Calculated properties

At the r2SCAN+rVV10 level, a parallel bilayer of WS2 on MoS2 midway between AbA BcB and AbA CaC stacking (site letters run upward, cations lowercase and anions uppercase, layers constrained to equal in-plane lattice constants) (remark: not checked against measurements) shows an energy relative to AbA BcB stacking of 13.68 meV per unit cell, a vdW gap d_vdW (atomic plane to atomic plane) of 3.228 angstrom and an electrostatic potential jump from the vacuum below to the vacuum above of 27.7 mV.
According to r2SCAN with a full core hole, an O atom (neighbours Ga at 1.88 Å (which has 4 O), In at 2.14 Å (5 O), In at 2.19 Å (5 O)) in InGaZnO4 in a low-density amorphous state at 4.75 g/cm³ (pristine, quenched model 4, 1 eV broadening, energies calibrated against the measured ZnO peak) (remark: such values missed their lab check; a learned potential made the glass) has an oxygen K-edge absorption peak energy (5th of 5 peaks) of 545.4 eV.
At the rev-vdW-DF2 level, the elementary step CH3CH(CH3)N* + * → CH3C(CH3)N* + H* on CoSi2(111) with Si termination shows a carbon-hydrogen distance in the activated complex (bond being broken) of 1.53 angstrom, a ν_imag of the transition state (magnitude, slab frozen) of 903 cm^-1, a net Bader charge of the adsorbate at the transition state of -1.17 e and a ΔE_ZPE‡ for the forward reaction of -0.16 eV.
According to transition-state theory on r2SCAN+rVV10, the reaction MoCl5 → MoCl4* + Cl* at a full inhibitor layer of 3-hexyne (bound by hexyne → C6H9* + ½ H2; 2.7 per nm²) on bare Cu(111) (1.48 nm² cell, gas at 10 Pa) (remark: not checked against measurements; from a constrained structure, not a true saddle; the inhibitors move aside, over an unknown barrier; the product can fall back, so it assumes a further step that takes 1 s; with estimated vibrations) has a log10 of the site-normalized net reaction rate in s⁻¹ at 250 °C, with competing channels neglected of 1.5, a log10 of the site-normalized net reaction rate in s⁻¹ at 400 °C, with competing channels neglected of 1.2 and a log10 of the site-normalized net reaction rate in s⁻¹ at 550 °C, with competing channels neglected of -0.4.